DFT results

## NaCd2CrF8 (Cmmm)
r2SCAN+U results
μ_0M_s: 0.21 T

## Sc-Cr-Rh-Al compound ScCrRh<sub>4</sub>Al<sub>2</sub> (P4/mmm)
DFT-r2SCAN results
worst-axis resistivity scaling figure of merit ρ<sub>0</sub> × λ: 48.8 ×10⁻¹⁶ Ω m²

## Sr3La2UAs6 (C2/m)
r2SCAN+rVV10 shifted to the HSE06 gap results
index of refraction at 589 nm almost perpendicular to the ab-plane: 3.28
index of refraction at 589 nm along a principal axis tilted 4° from a: 4.22
index of refraction for b-polarized light (589 nm): 4.37

## Y-Pd-Pt compound Y<sub>8</sub>Pd<sub>2</sub>Pt (C2/m)
DFT-r2SCAN results
theoretical electronic band gap E<sub>g</sub> with SOC included: 0.00 eV

## AcPdTeO<sub>6</sub> (P-31c)
DFT-r2SCAN results
electric field gradient (EFG) V<sub>zz</sub> at actinium nuclei: -26.9 ×10²¹ V/m²
actinium electric field gradient (EFG) asymmetry parameter: 0.18
electric field gradient (EFG) V<sub>zz</sub> at tellurium nuclei: -2.96 ×10²¹ V/m²
tellurium electric field gradient (EFG) asymmetry parameter: 0.84
electric field gradient (EFG) V<sub>zz</sub> at oxygen nuclei: -11.7 ×10²¹ V/m²
oxygen electric field gradient (EFG) asymmetry parameter: 0.65

## Ca<sub>3</sub>IBr<sub>5</sub> (Cmmm)
r2SCAN+rVV10 results
enthalpy of formation: -2.20 eV/atom

## C14H10Ag2N2O9 (C2/c)
r2SCAN+rVV10 results
average partial charge on silver by Bader partitioning: 0.65 e
average partial charge on carbon by Bader partitioning: 0.27 e
average partial charge on oxygen by Bader partitioning: -0.90 e
average partial charge on nitrogen by Bader partitioning: 0.37 e
average partial charge on hydrogen by Bader partitioning: 0.22 e

## Rb<sub>2</sub>NaNi<sub>2</sub>F<sub>7</sub> (rubidium sodium nickel fluoride) (I4/mmm)
r2SCAN+U shifted to the HSE06 gap results
energy at which direct absorption first reaches 1 per micrometre: 6.48 eV
theoretical absorption onset relative to the band gap: 0.19 eV
energy at which direct absorption first reaches 10 per micrometre: 6.68 eV
coefficient of direct absorption for 589 nm light: 0.00 per μm
ideal solar cell efficiency for a 0.5 μm thick absorber with direct absorption only: 0.0 %

## Zn<sub>2</sub>HfF<sub>8</sub> (zinc hafnium fluoride) (C2/m)
DFT-HSE06 results
theoretical E<sub>g</sub>: 7.20 eV

## ZnAlGe<sub>2</sub>As<sub>4</sub> (Fmm2)
DFT-r2SCAN results
modulus of elasticity in shear: 32.5 GPa
modulus of elasticity: 83.0 GPa
transverse contraction ratio: 0.28
calculated density: 4.82 g/cm^3
bulk modulus: 59.2 GPa
universal anisotropy index A^U: 0.72

## Sr3NbAs4 (Pnma)
r2SCAN+rVV10 results
electric field gradient (EFG) V<sub>zz</sub> at niobium nuclei: 5.44 ×10²¹ V/m²
niobium electric field gradient (EFG) asymmetry parameter: 0.28
magnitude of C<sub>Q</sub>(Nb): 42.1 MHz
frequency of the uppermost Nb NQR line: 6.97 MHz

## Nb6Mo5Si (Immm)
DFT-r2SCAN results
worst-axis resistivity scaling figure of merit ρ<sub>0</sub> × λ: 15.5 ×10⁻¹⁶ Ω m²

## Tl<sub>4</sub>UO<sub>2</sub>(CO<sub>3</sub>)<sub>3</sub> (C2/c)
DFT-r2SCAN results
V/N: 16.7 Å³/atom

## Sr3In2Sn4 (C2/m)
DFT-r2SCAN results
bulk modulus K: 38 GPa

## Rb3ErSc2S6 (C2/m)
r2SCAN+rVV10 results
remark: 4f levels left out
theoretical lowest direct bandgap: 2.72 eV

## V-Ni-Rh compound VNiRh<sub>2</sub> (R-3m)
DFT-r2SCAN results
worst-axis resistivity scaling figure of merit ρ<sub>0</sub> × λ: 14.4 ×10⁻¹⁶ Ω m²
current spin polarisation P: -7 %